Computed values

Within DFT-r2SCAN, LaCuAu in P-6m2, #187 is found to have an EFG Vzz (Au) of 31.8 ×10²¹ V/m², a (Vxx − Vyy)/Vzz at the Au site of 0.00, an Au NQCC (absolute value) of 421 MHz and an Au NQR frequency ν_NQR (highest line) of 211 MHz. HgGaAlS4 in I-4, #82 was studied in DFT-r2SCAN, where its EFG Vzz (Hg) equals 9.41 ×10²¹ V/m², its (Vxx − Vyy)/Vzz at the Hg site equals 0.00, its Hg NQCC (absolute value) equals 88.0 MHz and its Hg NQR frequency ν_NQR (highest line) equals 44.0 MHz.